Computed values

α-ThSi2-type strontium disilicide; rSCAN; D(E) averaged from about 0.2 eV below to about 0.2 eV above E<sub>F</sub> 0.292 states/eV per atom
AuP<sub>2</sub>Tl (No. 160); PBEsol; volume 23.6 Å3/atom
molybdenum(IV) telluride, isolated sheet, strained +1.2% along both in-plane axes; PET-OMat-S (machine-learned potential); softest optical mode frequency at q = 0 (negative if unstable) 114.0 1/cm
yttrium(III) phosphide (No. 225); PBEsol; bulk modulus 92 GPa
S<sub>3</sub>Se<sub>5</sub>Sn<sub>2</sub>W<sub>2</sub> (No. 156), pressure: 2 GPa; LDA; D(E) averaged from about 0.4 eV below to about 0.4 eV above E<sub>F</sub> 0.293 states/eV per atom
CdHgSTe (No. 156), biaxial ε<sub>∥</sub> = -2%, (0001) plane; PBEsol; softest optical mode frequency at q = 0 (negative if unstable) 19.23 1/cm
anti-Ruddlesden–Popper As<sub>2</sub>Ca<sub>4</sub>O (No. 139); PBE; softest optical mode frequency at q = 0 (negative if unstable) 93.60 1/cm; mean electronic dielectric constant ε<sub>∞</sub> 8.264; directionally averaged long-wavelength refractive index 2.875
zirconium titanate (No. 119), biaxial ε<sub>∥</sub> = -0.8%, (001) plane; PBEsol; elastic strain energy 1.442 meV/atom; mean in-plane normal stress in the tension-positive convention -2.230 GPa